With LAK on r2SCAN geometries, we obtain for Zn-doped Si (Fd-3m, 7.7×10²⁰ cm⁻³, 1.56 at.% substitutional Zn) (neutral dopants in a periodic supercell, undoped r2SCAN lattice parameters, without SOC) (remark: not checked against measurements; its carriers are neither clearly free nor bound; the valence band edge is ill-defined) a calculated centre of gravity of the minority-spin impurity band in the band gap above the top of the valence band of 0.14 eV, a calculated onset of the impurity band in the gap (minority spin, VBM set to zero) of -0.05 eV, a calculated minority-spin in-gap impurity band maximum above the valence band edge of 0.39 eV, an electron filling of the in-gap impurity band (minority spin) of 30 %, a percentage zinc character of the dopant-induced in-gap band in the minority spin channel of 16 % and a weight of the minority-spin in-gap impurity band on the neighbors of Zn of 28 %.